Simulation summary

With DFT-r2SCAN, we obtain for an O atom (bonded to 2 Ga and 1 Zn at 1.83 to 2.07 Å) in amorphous Ga-Zn oxide (Ga:Zn = 2:1) (defect-free, quenched sample 1) (remark: such values missed their lab check; a learned potential made the glass) an oxygen-17 quadrupolar coupling C_Q of 4.28 MHz and an electric field gradient asymmetry parameter of 0.85. With ωB97X-D3(BJ), we obtain for gaseous AlHMeCl⁺ (doublet, cation of: chlorohydrido(methyl)aluminium) a center–ligand internuclear distance R(Al–H) of 1.556 Å, an Al–C separation of 2.239 Å, an Al–Cl separation of 2.022 Å, a bond angle ∠(C–Al–Cl) of 108 deg, a bond angle ∠(C–Al–H) of 104 deg and a bond angle ∠(Cl–Al–H) of 148 deg. With rev-vdW-DF2//r2SCAN+rVV10, we obtain for the reaction Hf(NMe2)4 → Hf(NMe2)3* + NMe2* (Hf(NMe2)4 = tetrakis(dimethylamido)hafnium) at a full inhibitor layer of methanethiol (bound by MeSH → CH3S* + ½ H2; 6.3 per nm²) on pristine Ru(0001) (in-plane cell area 1.57 nm²) (remark: not checked against measurements; an unconfirmed saddle; the inhibitors move aside, over an unknown barrier) an E_TS − E(separated reactants) of 1.92 eV, an activation energy E_a referenced to the adsorbed state of 2.50 eV and a TS energy on the inhibited surface relative to that on the uninhibited surface, each at its best site of 4.48 eV. With r2SCAN+rVV10, we obtain for the reaction Si2H6(g) + Cl* → SiH3* + SiH3Cl(g) (exchange with a surface group; the two bonds swap partners) at a surface Si atom on Cl-covered Si(110) (1.25 nm² cell) (remark: not checked against measurements; includes the strain of a crowded layer) a binding energy before reaction (negative if bound) of -0.24 eV and an overall reaction energy, from separated reactants to separated products of -0.25 eV. Calculations on an In atom (bonded to 5 O; 3.29 Å from the defect) at interstitial H (charge -1; as a hydroxyl; nearest metals Zn at 2.4 Å, Zn at 2.5 Å, Ga at 2.5 Å, Zn at 2.9 Å and Zn at 3.1 Å) in amorphous InGaZnO4 quenched at 270 K/ps with LAK on r2SCAN geometries (remark: such values missed their lab check, which had only other elements; a learned potential made the glass; metals trap two of the electrons, and in HSE06 such forms are almost never as stable as charge +1) yield a C_Q (e²qQ/h) of ¹¹⁵In of 222 MHz. Calculations on the reaction NbCl5(PH3)(g) + e⁻ → NbCl4(PH3)⁺(g) + Cl(g) + 2e⁻ with B2GP-PLYP-D3(BJ)//ωB97X-D3(BJ) (remark: not checked against measurements) yield a thermochemical threshold at 0 K of 10.32 eV. With B3LYP-D4/C-PCM with no outer waters, we obtain for [VO(C2HO4)(OH)(H2O)2]+ in water (distorted octahedral, singlet, ligand bound by 2 carboxyl O, protonated at carboxyl O; ligand, in any protonation state: oxalate) a d(O–H) of the most positively charged hydrogen of 0.974 Å, a zero-point vibrational energy of 281.0 kJ mol⁻¹ and a coordination number of vanadium of 6. With optB88-vdW//rev-vdW-DF2, we obtain for BH2OC(CH3)(CHC(CH3)(O))* on Cu(111) (remark: the same calculation in rev-vdW-DF2 missed its lab check) an E_ad (negative = bound) of -0.20 eV and an E_form using BH3, H2O, CH4 and H2 gases as references of 3.28 eV. With DFT-PBEsol, we obtain for the band of the torsion of OH bonded to Ga (mixed with the Ga-O stretch of OH2 bonded to Ga; the 3rd highest in wavenumber of 4 such; 2 modes per cell) on GaN(0001) with a full mixed monolayer on the first-layer Ga atoms (75% OH, 25% H2O) (1.0 nm² per periodic cell) (remark: not checked against measurements; the slab has an unscreened polarization field; rough, from few k-points) an in-plane IR intensity per cell (x + y) of 140 km/mol. With r2SCAN with HSE06 band edges, we obtain for antimony at the magnesium position in rutile magnesium difluoride a most positive stable charge of 3 e and a lowest stable charge state q of -3 e. With LAK ΔSCF on r2SCAN geometries, we obtain for an Al atom (bonded to 4 O at 1.76 to 1.79 Å; 5.3 Å into the amorphous Al2O3 from the electrode's outer plane) in a stack of a-Al2O3 between tungsten (110) contacts (remark: atoms' shifts narrowly missed their lab check; one small model of the interface; the stack has a lower, rebuilt form; the shift's zero is unsure by a few tenths of an eV; the frozen core made Al's shifts 12% off in test molecules) a ΔBE(Al 2p) vs. the mean in amorphous Al2O3 at 3–5.5 Å from the metal of -0.04 eV. With DD-RSH-CAM, we obtain for tantalum at the silicon position in ordered Ge0.25Si0.75 (P-4m2, no. 115) (ordered alloy, host site 2g (neighbors: 2 × Si, 2 × Ge, ⟨d⟩ = 2.38 Å)) (remark: a charge may not be stable; unreliable, as a larger cell changes the relaxation energy greatly; this method missed its lab check on levels) a ⟨ħω⟩ (h⁺ capture, initial q = 0) of 15 meV. Calculations on an ordered monolayer of the thiol C12H10S (R-SH → RS* + ½ H2, R = biphenyl-4-yl) on clean gold (111) surface (areal density 3.92 nm⁻², 2-molecule supercell) with rev-vdW-DF2 (remark: without the metal adatoms that real thiolates bind; without the herringbone reconstruction) yield a ⟨N_bonds⟩ (molecule–surface) of 2 per molecule and an average length of the bonds between the molecule's sulfur and surface gold of 2.49 Å. Calculations on β-phase Si3N4(0001) with 6.0 NH2 and 6.0 NH per square nanometre and SiBr4 adsorbed on it (non-dissociative adsorption, θ = 0.67 nm⁻²) with RPBE-D3//r2SCAN+rVV10 (remark: not checked against measurements) yield an energy of adsorption, negative when adsorption is favorable of -0.46 eV. Calculations on a native zirconium interstitial in Zr3Al (Pm-3m, no. 221) with r2SCAN + transition-state theory with r2SCAN vibrations (remark: this method missed its lab check on diffusion in compounds; its lowest form is Zr on Al's site plus Al interstitial) yield a lg D of the migrating defect, D in cm² s⁻¹, 300 °C of -8.9. Calculations on the etch step (*Ge)SiF3 + *Ge-F → *Ge + *Ge + SiF4(g) (SiF4 leaving, with a neighbour's F; once the site has reacted with 2 F2) on Si0.5Ge0.5(100)-(2×1), with one F on each dimer atom (at a site where one Si atom starts bonded to F at 1.56, F at 1.59, F at 1.59, Ge at 2.36 Å, 1.22 nm² cell) with HSE06-D3(BJ)//r2SCAN+rVV10 with a ωB97M-V cluster correction (remark: not checked against measurements; one random arrangement of the alloy) yield a reaction energy with the products still adsorbed of -0.47 eV. Calculations on a 5-layer stack of BN in Ab Bc Ab Bc Ab stacking (stacking order: bottom → top, anions: uppercase) with r2SCAN+rVV10 yield a vertical distance between the adjacent surface atomic planes of layers 1 and 2, counted from the bottom of 3.276 Å, a vertical distance between the adjacent surface atomic planes of layers 2 and 3, counted from the bottom of 3.261 Å, a vertical distance between the adjacent surface atomic planes of layers 3 and 4, counted from the bottom of 3.261 Å and a vertical distance between the adjacent surface atomic planes of layers 4 and 5, counted from the bottom of 3.276 Å. With DFT-r2SCAN, we obtain for an O atom (bonded to 3 Ga at 1.83 to 1.99 Å) in amorphous In-Ga-Zn-O (In:Ga:Zn = 1:4:1) (pristine, quenched model 1) (remark: such values missed their lab check; a learned potential made the glass) an oxygen-17 quadrupolar coupling C_Q of 5.44 MHz and an electric field gradient asymmetry parameter of 0.30. With PBE0-D3(BJ) on r2SCAN+rVV10 geometries, we obtain for the reaction Si-O + H2O → Si-OH + H-O of one molecule with one Si-O bond in amorphous phosphosilicate with a 1:8 phosphorus-to-silicon atom ratio (represented by Si32P4O74) (for one 1.63 Å Si–O bond chosen for its low-energy transition state, attacked Si coordinated by 4 O, leaving O by 2 Si, Si–O–Si angle 126°) (remark: the glass is a bond-switching model) a computed Γ-point band gap of the cell before the molecule is introduced of 7.93 eV, a computed E_g(Γ) of the cell in the reactant complex of 7.67 eV, a computed gamma-point energy gap of the simulation cell at the TS geometry of 7.71 eV and a computed Γ-point band gap of the product supercell of 7.93 eV. With ωB97M-V without VV10//ωB97X-D3(BJ), we obtain for gaseous IO2 (name: iodine dioxide) a dipole moment of 3.93 D. With r2SCAN-D4//ωB97X-D3(BJ), we obtain for the gas-phase dissociative ionization e⁻ + CrO2H(OiPr) → Cr(O)H(OiPr) + O⁺ + 2 e⁻ (remark: not checked against measurements; the double hybrid and the other functionals disagree) a thermochemical threshold at 0 K of 19.07 eV. Calculations on F atom transfer from adsorbed SiHF to the Si-terminated C54-TiSi2(111) surface, leaving SiH* with harmonic transition-state theory on optB88-vdW//rev-vdW-DF2 (remark: the same calculation in rev-vdW-DF2 missed its lab check on barriers; the surface itself rearranges) yield a log10 k_fwd (s⁻¹) at 200 °C of 3.8, a log10 k_fwd (s⁻¹) at 300 °C of 5.3, a log10 k_fwd (s⁻¹) at 400 °C of 6.3 and a log10(k_rev/s⁻¹) at 300 °C, per site at unit coverages of 8.5. Calculations on the transition state of the gas-phase oxidative addition Rh(acac) + CH3OH → RhH(CH3O)(acac) (triplet path; acac: acetylacetonate) with ωB97X-D3(BJ) yield a length of the O-H bond being cleaved of 1.46 Å, a Mayer bond order for the O-H bond being cleaved of 0.30, a forming Rh–O bond length of 1.97 Å, a BO_Mayer(Rh–O) of the forming bond of 0.64, a forming Rh–H bond length of 1.58 Å and a BO_Mayer(Rh–H) of the forming bond of 0.70. With DFT-PBEsol, we obtain for m-Hf0.5Zr0.5O2 (space group P21/c) with substitutional Y at 6.25% and Ge at 3.12% of cation sites plus charge-compensating vacancies at 1.56% of O sites (fully relaxed, single Zr15Hf14Y2GeO63 SQS) (remark: not checked against measurements) a shortest pseudocubic lattice parameter of 5.143 Å, a median of the three pseudocubic lattice parameters of 5.199 Å and a largest pseudocubic lattice parameter of 5.300 Å. With harmonic transition-state theory on RPBE//rev-vdW-DF2, we obtain for BHI* dissociation to BI* + H* at the (321) surface of molybdenum (remark: a lower path, on which other bonds change too, may exist; further bonds break past the saddle) a log10 k_fwd (s⁻¹) at 200 °C of 7.0, a log10 k_fwd (s⁻¹) at 300 °C of 8.1, a log10 k_fwd (s⁻¹) at 400 °C of 8.9 and a log10(k_rev/s⁻¹) at 300 °C, per site at unit coverages of 5.0. Calculations on the gas-phase ligand exchange Ni(EtCp)2 + AlH3 → NiH(EtCp) + AlH2(EtCp) with r2SCAN-D4//ωB97X-D3(BJ) (remark: not checked against measurements) yield an enthalpy change from the isolated reactants to the transition state of step 1 of 2 on the S = 1 surface at 298 K of -17.5 kJ mol⁻¹. With r2SCAN+rVV10, we obtain for the reaction C2H5O* + H2 → EtOH + H* at a full inhibitor layer of ethanol (bound by EtOH + OH* → C2H5O* + H2O; 3.4 per nm²) on amorphous SiO2 with 4.1 OH per 100 Å² of surface (in-plane cell area 1.45 nm²) (remark: one patch of a glass that a learned potential made; the saddle covers only part of the step; the slab has a lower form) an atoms-in-molecules (AIM) charge of the reacting Si atom at the transition state of 3.30 e and an atoms-in-molecules (AIM) charge of the reacting O atom at the transition state of -1.30 e. With r2SCAN+rVV10 with HSE06 band edges, we obtain for titanium at the cadmium position in wurtzite cadmium(II) selenide (P63mc, no. 186) (under the most favourable growth conditions for the dopant, Δμ_Ti = -1.28 eV and Δμ_Cd = 0 eV relative to the elemental phases) (remark: not checked against measurements) a defect formation energy of the +2 charge state for E_F at the valence band edge of -1.17 eV, a defect formation energy of the +1 charge state for E_F at the valence band edge of -0.38 eV, a defect formation energy of the 0 charge state for E_F at the valence band edge of 1.13 eV and a ΔH_f (E_F = E_VBM + E_g/2) of 0.42 eV. Calculations on the gas-phase reaction Zr(CH3)2Cp2 → Zr(CH3)2Cp + Cp with ωB97M(2)//PBE0-D3(BJ) (remark: not checked against measurements) yield a ΔH_rxn at 298 K of 446.7 kJ mol⁻¹. With DD-RSH-CAM, we obtain for interstitial silver in ZrO2 (zirconium(IV) oxide) (Pca21, no. 29) (remark: a lower state may be missing; the carriers may be the host's own; less sure for a partly filled d or f shell; this method missed its lab check) a trap level E_t − E_v (+3/+2) of 1.32 eV, a trap depth E_c − E_t (+3/+2) of 5.15 eV, a trap level E_t − E_v (+2/+1) of 1.89 eV, a trap depth E_c − E_t (+2/+1) of 4.58 eV, a trap level E_t − E_v (+1/−1) of 5.08 eV and a trap depth E_c − E_t (+1/−1) of 1.39 eV. With r2SCAN-D4//PBE0-D3(BJ), we obtain for the gas-phase reaction SiH3(NsBu2) → SiH(NsBu2) + H2 a heat of reaction at 298 K (ΔH, negative if exothermic) of 155.0 kJ mol⁻¹. With r2SCAN+rVV10, we obtain for tetragonal P42/nmc Hf0.5Zr0.5O2 with Ba substituting 3.12% of the cation sites and charge-compensating vacancies on 1.56% of the O sites (-1% biaxial strain relative to the polar phase's (111) plane, lowest-energy orientation for this phase, one Zr16Hf15BaO63 SQS cell) (remark: the tetragonal cell is distorted, and is tetragonal only on average) a cell volume per cation of 33.62 Å^3 and an average in-plane stress (positive = tensile, negative = compressive) of -1.4 GPa.